a Si vacancy with added 3 H near the interface of HfO2/SiO2 on Si(001), 3.0 Å into the Si from interface 1, the upper (001) face of Si against SiO2 | r2SCAN (remark: one site in one model; a nearby site is lower; a lower state of another sort isn't counted; not checked against measurements) | binding energy (positive if bound) relative to 3 separate atoms of interstitial H 6.5 Å into the Si (Fermi level at the VBM of Si) 5.54 eV | binding energy (positive if bound) relative to 3 separate atoms of interstitial H 6.5 Å into the Si (Fermi level at mid-gap of Si) 6.63 eV